Simulation summary

Compound  System  Functional  Remark  Result
hexagonal La2O3  La-site Sb, μ_tot(q = -1) = 1 μB, μ_tot(q = -2) = 0 μB, q = -1 in a metastable atomic configuration  DFT-r2SCAN  one charge is never the lowest (negative U); this method missed its lab check  transition level above valence band (-1/-2) 2.71 eV; transition level below conduction band (-1/-2) 1.52 eV
aqueous-phase oxidation of Si(SiH3)F2-SiH3 (a model cluster for silicon) by HO2⁻ at the Si-Si bond  explicit solvation by 6 extra waters, 1 molar etchant, oxidation in more than one elementary step  r2SCAN-D4/SMD//B3LYP-D4  this method missed its lab check; the change with temperature is unreliable; another of the molecules may react from a side branch more easily  log10 of the Eyring rate per bond in s⁻¹ (80 °C, 1 mol/L of etchant) 8.4
2H-AlN  Ni in an interstitial position, net charge +1, 1 unpaired e⁻, 1E20 defects/cc, free-carrier scattering omitted  r2SCAN + T-matrix and Boltzmann transport  this method missed its lab check on dopants that give free carriers; the defect's scattering is probably a little low; leaves out scattering by the defect's spin or reorientation  mean phonon-defect scattering rate (2 THz) 4.6 ns⁻¹; mean phonon-defect scattering rate (3 THz) 190 ns⁻¹; mean phonon-defect scattering rate (4 THz) 240 ns⁻¹; mean phonon-defect scattering rate (6 THz) 110 ns⁻¹; mean phonon-defect scattering rate (8 THz) 120 ns⁻¹; mean phonon-defect scattering rate (12 THz) 90 ns⁻¹
β-Ga2O3  O self-interstitial neighboring Ga-site In, q = -1, S = 1/2, 6-fold coordinated Ga site with a mean O–Ga distance of 2.00 Å, approximate C1 symmetry  r2SCAN on HSE06 geometries  this charge is never the stable one  net spin on all the Ga atoms -0.02 electrons; net spin on all the In atoms -0.01 electrons; net spin on all the O atoms 1.03 electrons
Mg/Zr co-substituted wurtzite GaN with cation-site fractions of 16.7% Mg and 16.7% Zr  (0001) film with εxx = εyy = -2% in the film plane, one Ga32Mg8Zr8N48 SQS supercell, all dipoles reversed together via the layered hexagonal structure  DFT (LDA)  not checked against measurements  switching barrier 443.2 meV per formula unit; energy of the reversed state relative to the start, with the dopants left in place -1.4 meV per formula unit; spontaneous polarization (half the charge switched along c) 131.1 μC/cm²
amorphous HfO2 on amorphous In2O3  Hf atom (bonded to 5 O at 1.90 to 2.17 Å; 3.1 Å from the defect's centre; 2.3 Å into the amorphous HfO2 from the interface) at an O vacancy with 2 La in place of 2 Hf beside it (charge 0; 1.6 Å into the amorphous HfO2 from the interface) in a stack  r2SCAN ΔSCF on HSE06 geometries  atoms' shifts narrowly missed their lab check; one small model of the interface; includes a wider rearrangement of the stack; the frozen core made Hf's shifts 21% too large in test molecules  core-level Hf 4f binding-energy shift (relative to the same atom without the defect) -0.29 eV
low quartz (SiO2)  Li in an interstitial position neighboring Si-site Zr, lowest-energy structure taken separately for each charge  DD-r2SCAN  not checked against measurements  relaxation volume (charge +1, Fermi level at the valence band top) 22.8 Å³; relaxation volume (charge +1, Fermi level at the conduction band bottom) 43.5 Å³; slope of the formation energy with tensile biaxial strain in the (001) plane (charge +1, Fermi level at the valence band top) -113 meV/%; slope of the formation energy with tensile strain under uniaxial stress along [100] (charge +1, Fermi level at the valence band top, minimum over orientations) -88 meV/%; slope of the formation energy with tensile strain under uniaxial stress along [100] (charge +1, Fermi level at the valence band top, maximum over orientations) 31 meV/%
bare GaSb(110) surface  reaction PH2C(CH3)3(g) → PHC(CH3)3* + H* (dissociative adsorption; PHC(CH3)3 goes to the Ga atom and H to the Sb atom) at two bonded surface atoms (bare Ga and bare Sb), surface supercell of 1.58 nm²  transition-state theory on HSE06-D3(BJ)//r2SCAN+rVV10  r2SCAN+rVV10 missed its lab check on barriers  log10 of the rate constant of crossing the barrier in s⁻¹ (from the adsorbed state, 400 °C) 1.5; log10 of the rate constant of crossing the barrier in s⁻¹ (from the adsorbed state, 550 °C) 3.6; log10 of the rate constant of crossing the barrier in s⁻¹ (from the adsorbed state, 700 °C) 5.1
CCCC(CF)O on the Al/Cu-terminated (101) facet of the θ phase of CuAl2  -  optB88-vdW//rev-vdW-DF2  the same calculation in rev-vdW-DF2 missed its lab check; the surface itself rearranges  formation energy (against CH4(g), H2O(g), HF(g) and H2(g)) 8.93 eV
bare Ir(111)  band of the Ir-C stretch of CH3 bonded to Ir (one mode per cell) at the reacting site after the step Pt(MeCp)Me3 → Pt(MeCp)Me2* + Me*, 1.0 nm² cell  rev-vdW-DF2  not checked against measurements; other bonds also changed, which the equation doesn't show; the product may have lower forms  infrared intensity (per cell, field normal to the surface) 0.0 km/mol
low-density non-crystalline InGaZnO4 (mass density 4.75 g/cm³)  Ga atom (bonded to 4 O; 3.76 Å from the defect) at two interstitial H from a split H2 (charge 0; as one H on metal and a hydroxyl; the metals nearest to either H are Zn at 1.9 Å, In at 1.9 Å, Ga at 2.4 Å, In at 2.5 Å and Zn at 3.2 Å)  LAK on r2SCAN geometries  such values missed their lab check; a learned potential made the glass; the sign means little, as η is near 1  quadrupole coupling C_Q of ⁷¹Ga -15.7 MHz
Zn/Ti co-substituted GaN in the layered hexagonal phase, kept flat, with cation-site fractions of 8.33% and 8.33%, respectively  0% biaxial strain relative to the wurtzite phase's (0001) plane, one Ga40Zn4Ti4N48 SQS cell  r2SCAN+rVV10  not checked against measurements  lattice constant a 3.196 Å; lattice constant c 4.954 Å